DFT results

1. zeta-Fe2N-type CW$_2$, single zirconium impurity atom: r²SCAN dilute heat of solution of Zr -1.31 eV, heat of solution of zirconium at its solubility limit 0.34 eV, volume change per Zr solute atom 4.7 Å^3
2. triclinic CrCu$_{16}$Ga$_{15}$S$_8$Se$_{24}$ (space group P1, #1): r²SCAN cell volume per atom 20.9 Å³ per atom
3. cubic Al$_4$Cu$_3$ (space group Ia-3d, #230): r²SCAN average vacancy-set energy 0.10 eV
4. (10-11) rhombohedral Mn$_3$Pd$_5$Sn$_2$ surface (space group R-3m, #166): r²SCAN surface formation energy 1.37 J/m^2
5. monoclinic Nb$_{16}$O$_{32}$PbSr$_7$ (space group Cm, #8): r²SCANh calculated band gap with SOC 0.96 eV, mass density 6.27 g cm⁻³
6. orthorhombic Ba$_2$O$_5$Ta (space group Pnma, #62): HSE06 calculated minimum direct band gap 2.25 eV
7. trigonal BaBi$_2$O$_6$ (space group P-31m, #162): r²SCANh calculated minimum direct band gap 2.81 eV, calculated band gap with SOC 2.78 eV, mass density 6.95 g cm⁻³, decomposition energy ΔE$_d$ (compound minus competing phases) -5 meV/atom; vs measured: optical gap = 1.93 eV (diffuse reflectance), band gap = 1.93 eV (PbSb2O6 type)
8. tetragonal BiNd$_2$O (space group P4/nmm, #129): r²SCAN mass density 8.53 g cm⁻³, decomposition energy ΔE$_d$ (compound minus competing phases) 17 meV/atom, density of states at the Fermi energy 0.41 per eV per atom